Calculations on W2Se3Te [Cm] with optB88-vdW yield an energy relative to the Imm2 ordering with 36% unlike pairs of -1.597 meV atom⁻¹.